Calculated properties

When the reaction Mo(CH2CHCHCH2)3(g) + 3 chd(g) → Mo(s) + 3 cyclo[CH2CH2CH2CH2CHCH](g) + 3 CH2CHCCH(g) (chd: 1,3-cyclohexadiene) is calculated with rev-vdW-DF2 (remark: this method missed its lab check, putting depositions too far uphill), the reaction energy (electronic) is 2.82 eV, the Gibbs reaction energy at 200 °C, all gases at 1 bar each is 0.62 eV, the Gibbs reaction energy at 300 °C, all gases at 1 bar each is 0.19 eV and the Gibbs reaction energy at 400 °C, all gases at 1 bar each is -0.24 eV.
We ran LAK ΔSCF on r2SCAN geometries on a Zn atom (with a share of the trapped electrons; neighbours O at 1.90, 1.94 and 1.97 Å; nearest metal Zn at 3.04 Å; 2.55 Å from the defect) at an O vacancy (charge 0; the missing O was bonded to 3 In and 1 Zn; nearest metals In at 2.0 Å, In at 2.4 Å, Zn at 2.6 Å, In at 2.8 Å and Zn at 3.4 Å) in a-InZnO (In:Zn = 1:1) (remark: not checked against measurements; a learned potential made the glass) and found that its ΔEB(Zn 2p) with respect to the pristine-film Zn average is 0.45 eV.
We ran HSE06 + Boltzmann transport with a constant mean free path on LaPt [Cmcm, orthorhombic] (r2SCAN structure, axes a < c < b) (remark: the same calculation in r2SCAN missed its lab check) and found that its nH(295 K) from the magnitude of the mean Hall coefficient is 11.0 ×10²² cm⁻³ and its μH(295 K) per nm of mean free path is 0.488 cm²/Vs.
We ran r2SCAN+rVV10 on a top Sc atom (originally bonded to 5 F) carrying 2 NH3 on ScF3(100) (5-fold-coordinated site) (1.62 nm² cell) (remark: a state may be metastable) and found that its Bader net atomic charge (NAC) of Sc is 2.25 e, its summed ligand Bader charge is 0.17 e, its outward displacement of the Sc atom is 0.26 Å, its d_min(Sc–surface) is 2.06 Å and its number of surface bonds retained by the Sc atom is 5.
We ran scalar-relativistic r2SCAN on an isolated pair of neutral Hf and Au atoms (lowest electronic state found, the interaction energy over the bare nuclei's repulsion) (remark: not checked against measurements; lacks spin-orbit coupling, which matters here) and found that its ratio of the interatomic potential to the unscreened nuclear Coulomb repulsion at 1.8 Å is 0.000107, its ratio of the interatomic potential to the unscreened nuclear Coulomb repulsion at 2 Å is -8.72e-06 and its ratio of the interatomic potential to the unscreened nuclear Coulomb repulsion at 2.2 Å is -6.67e-05.
When an adlayer of CHC on Ni/Si-terminated NiSi(010) (axes b < a < c) (1.16 nm² cell) is calculated with r2SCAN+rVV10//rev-vdW-DF2 (remark: not checked against measurements; the surface itself rearranges), the mean energy of formation per adsorbate from CH4(g) and H2(g) at 1.7 per nm² is 2.75 eV, the mean energy of formation per adsorbate from CH4(g) and H2(g) at 3.5 per nm² is 2.77 eV, the mean energy of formation per adsorbate from CH4(g) and H2(g) at 4.3 per nm² is 2.96 eV, the mean energy of formation per adsorbate from CH4(g) and H2(g) at 6.1 per nm² is 3.26 eV, the mean energy of formation per adsorbate from CH4(g) and H2(g) at 6.9 per nm² is 3.35 eV and the mean energy of formation per adsorbate from CH4(g) and H2(g) at 8.7 per nm² is 3.65 eV.
We ran rev-vdW-DF2 on the reaction Cu(dmap)2* → Cu(CH3N(CH3)CH2C(CH3)O)(dmap)* + H* on Al-terminated θ-CuAl2(001) precovered with 3.8 CH3 per nm² (1.83 nm² cell, dmap: 1-dimethylamino-2-propoxide) (remark: the barrier may be too high, as the path starts above the reactants' lowest state; the surface itself rearranges; the layer rearranges into a higher form than its reference, and a lower one may exist; the search may have missed a lower arrangement of the layer) and found that its stretched C-H bond length in the TS geometry (bond breaking) is 1.95 Å, its absolute value of the transition-state imaginary frequency, frozen slab is 584 cm^-1, its net Bader charge of the adsorbate at the transition state is -2.75 e and its ΔE_ZPE‡ for the forward reaction is -0.22 eV.
We ran r2SCAN-D4//PBE0-D3(BJ) on the gas-phase reaction Ir(EtCp)(chd) + NH3 → Ir(NH2)(chd) + EtCpH (chd: 1,3-cyclohexadiene) (remark: not checked against measurements) and found that its reaction enthalpy change, ΔH_rxn (298 K) is 175.4 kJ mol⁻¹.